Calculated properties

amorphous In-Ga-Zn-O (In:Ga:Zn = 3:2:1), O atom (neighbours Ga at 1.83 Å (which has 4 O), Zn at 2.00 Å (5 O), In at 2.38 Å (6 O), In at 2.38 Å (5 O); 2.33 Å from the defect) at an O vacancy (charge +2; the missing O was bonded to 1 In, 1 Ga and 2 Zn; nearest metals Ga at 2.3 Å, Zn at 2.3 Å, Zn at 2.5 Å, In at 2.6 Å and Zn at 3.1 Å)
functional: r2SCAN
remark: not checked against measurements; a learned potential made the glass; without the cell's charged background, about 0.2 eV higher per unit of positive charge; with the core hole its sign may differ
initial-state oxygen 1s core-electron binding energy minus its mean value in the film without defects: 0.53 eV
O 1s binding energy shift in the initial-state approximation, relative to the same atom without the defect: 0.83 eV

antiparallel bilayer of GaSe-type AlS on PtS2 sliding from AbC AccA to AbC BaaB stacking, sites lettered from the bottom, anions in capitals, strained to a common lattice
functional: optB86b-vdW
remark: not checked against measurements
unit-cell parameter: 3.553 Å
Δ(V$_{vac}$,top − V$_{vac}$,bottom): -84.8 mV
switchable 2D sheet polarization (half the size of the change in dipole per area normal to the plane): 0.375 pC/m
critical interlayer shear stress to slide out of AbC AccA stacking: 404 MPa

the reaction CH3OH* → CH2OH* + H* on Ir(211) precovered with 12.8 F per nm², 1.09 nm² cell
functional: harmonic transition-state theory on r²SCAN+rVV10//rev-vdW-DF2
remark: the same calculation in rev-vdW-DF2 missed its lab check on clean surfaces' barriers
base-10 logarithm of the forward reaction rate constant in s⁻¹ at 200 °C: 8.4
base-10 logarithm of the forward reaction rate constant in s⁻¹ at 300 °C: 9.1
base-10 logarithm of the forward reaction rate constant in s⁻¹ at 400 °C: 9.6
lg(k$_{rev}$/s⁻¹) at 300 °C, site-normalised, unit coverages: 9.5

pristine Rh(111), In atom (bonded to 3 Cl, and to 3 Rh of the surface) of intact adsorbed InCl3, coverage 1.01 per nm²
functional: r²SCAN ΔSCF on r²SCAN+rVV10 geometries
remark: not checked against measurements; at best metastable, as a reacted form is lower
E$_B$(In 3d5/2) + Φ(adsorbate-free surface) − E$_B$(In 3d5/2 of In bonded to 3 Cl in gas-phase InCl$_3$): -4.18 eV
indium 3d5/2 chemical shift (initial-state part, relative to indium bonded to 3 Cl in InCl$_3$ vapour, after adding the work function of the surface without adsorbates): -0.73 eV
final-state (FS) term of the In 3d5/2 CLS (ref. In bound to 3 Cl in InCl$_3$ gas, adsorbate-free surface WF added): -3.45 eV